Simulation summary

At the r2SCAN+U level, Bi2CoO2F4 (P-1) shows a density of 8.07 g/cm³ and an energy above competing phases of 2 meV/atom.